Formula  Method  Binding energy [eV]  Log10 of the threshold drift in mV  Log10 of the gate leakage in A/cm²  Log10 of the telegraph noise in µV
HfO2:Zr (3.2 nm, uncomplexed Zr) on SiO2 (1.6 nm)  VASP (HSE06 single points, Freysoldt)  0.000  -0.557  -4.99  2.29